Crystal & Symmetry & Theory & Remark & Electron effective mass [m_e] \\
\hline
Pb₂SnS₂Se & P-3m1, #164 & r²SCAN & doubtful: the gap is so narrow that the bands may be inverted & 0.13 \\